With ωB97X-D3(BJ), we obtain for gaseous RuMe3⁺ (triplet, cation of: trimethylruthenium) a Hirshfeld charge of the ruthenium atom of 0.77 e, a minimum Hirshfeld partial charge on any one CH3 ligand of 0.06 e, a most positive Hirshfeld partial charge among the CH3 ligands of 0.09 e, a Hirshfeld spin density on Ru of 1.86, a lowest spin population on any one methyl ligand from Hirshfeld analysis of 0.01 and a highest Hirshfeld spin population among the methyl ligands of 0.06.
Calculations on gaseous P4 (name: tetraphosphorus) with CCSD(T)//ωB97X-D3(BJ) (remark: not checked against measurements) yield an adiabatic IP of 9.12 eV, an adiabatic electron affinity EA_ad of 0.22 eV and a vertical electron detachment energy of the anion of 1.27 eV.
With r²SCAN, we obtain for layered hexagonal (held flat) AlN with Sc on 50% of the cation sites, with the dopants filling adjacent basal planes in turn (stress-free, Al24Sc24N48 cell) a lattice parameter a of 3.561 angstrom and a c of 4.245 angstrom.
Calculations on F at an interstitial site (Fᵢ) in Co (cobalt) (Fm-3m, no. 225) (ferromagnetic, most stable site, F taken from HF with release of H2) with r2SCAN on rescaled RPBE geometries (remark: not checked against measurements; this functional tends to overestimate metals' moments) yield a heat of solution without zero-point correction of 3.65 eV and a heat of solution with the ZPE correction calculated in RPBE of 3.59 eV.
Calculations on an O atom (neighbours Zn at 1.92 Å (which has 4 O), Ga at 1.97 Å (5 O), In at 2.06 Å (5 O); 2.42 Å from the defect) at an O vacancy holding one H (charge -1; as H on metal; the missing O was bonded to 2 In and 2 Zn; nearest metals Zn at 1.9 Å, In at 1.9 Å, Zn at 2.3 Å, In at 2.6 Å and Zn at 3.7 Å) in amorphous In-Ga-Zn oxide (In:Ga:Zn = 2:1:3) with HSE06 on r2SCAN geometries (remark: such values missed their lab check; a learned potential made the glass; it may ionize in a larger cell; metals trap two of the electrons, and in HSE06 such forms are almost never as stable as charge +1) yield a ¹⁷O quadrupole coupling constant (C_Q) of 4.79 MHz and a η_Q of 0.10.
Calculations on the gas-phase dissociation BH(NEtMe)⁻ → BH + NEtMe⁻ with ωB97M-V//ωB97X-D3(BJ) (remark: not checked against measurements; the ion is at best metastable) yield a dissociation energy at 0 K of 3.94 eV.
Calculations on the HfCl₂ adsorbate on the Hf/N-terminated HfN(100) facet with rev-vdW-DF2 yield a d_min(Hf–N), adsorbate Hf to surface N of 2.08 angstrom, a minimum Hf(ads)-Hf(surf) bond distance of 3.12 angstrom, a d_min(Cl–Hf), adsorbate Cl to surface Hf of 2.67 angstrom and a Hf–Cl bond length in the adsorbate of 2.45 angstrom.
Calculations on an O atom (bonded to C, and to Si of the surface) of intact adsorbed CO on bare β-Si3N4(0001) (coverage 0.67 per nm²) with r2SCAN on r2SCAN+rVV10 geometries (remark: the surface is metastable, as it has a lower form; less sure, as electrons probably drifted into a level that the hole pulls down) yield a Bader charge on O in the core-hole state, including the charge of the hole of -0.76 e and a number of electrons gained by the adsorbate on core-hole formation from Bader analysis, which overestimates the charge transfer of 0.53.
Calculations on HfI4 adsorbed on clean Cu(111) (surface cell area 0.88 nm²) with transition-state theory on optB88-vdW//r2SCAN+rVV10 (remark: not checked against measurements) yield an Arrhenius activation energy for molecular desorption (250 °C) of 1.99 eV, a log10 k_des (k_des in s⁻¹) for desorption of the intact molecule at 150 °C of -6.3, a log10 k_des (k_des in s⁻¹) for desorption of the intact molecule at 250 °C of -1.8, a log10 k_des (k_des in s⁻¹) for desorption of the intact molecule at 350 °C of 1.3 and a log10 k_des (k_des in s⁻¹) for desorption of the intact molecule at 450 °C of 3.5.
Calculations on the reaction Ti(NH3)CpCl2* → Ti(NH2)CpCl2* + H* on N/Ti-terminated TiN(100) with optB88-vdW//rev-vdW-DF2 (remark: the same calculation in rev-vdW-DF2 missed its lab check) yield an intrinsic activation energy of the surface step, from the adsorbed reactant of 0.89 eV.
Calculations on aqueous [Ni(HPO4)(H2O)5] (octahedral, triplet, ligand bound by 1 phosphoryl O, protonated at phosphoryl O; ligand, in any protonation state: phosphate) with ωB97M-V/SMD//B3LYP-D4 with no outer waters yield a HOMO energy of -9.566 eV, a LUMO energy level (E_LUMO, potentially a diffuse state) of 0.557 eV, a continuum solvation energy of -284.3 kJ/mol and a μ of 21.46 D.
With r2SCAN+rVV10//rev-vdW-DF2, we obtain for an adlayer of P(CH3)3 on Al-terminated θ-CuAl2(001) (1.46 nm² cell) (remark: not checked against measurements) a ΔE_ads per adsorbate (mean, 0.7 nm^-2, negative = exothermic) of -1.32 eV, a ΔE_ads per adsorbate (mean, 1.4 nm^-2, negative = exothermic) of -1.25 eV, a ΔE_ads per adsorbate (mean, 2.1 nm^-2, negative = exothermic) of -1.19 eV and a ΔE_ads per adsorbate (mean, 2.7 nm^-2, negative = exothermic) of -1.14 eV.